Computed values

- Hg₂CdAg₃P₃S₁₂ (C2, #5): DFT-LDA (remark: doubtful: it includes the strain energy of another functional's geometry) enthalpy of mixing ΔH_mix from the I-4 end members AgHgPS₄ and AgCdPS₄ -0.191 meV/atom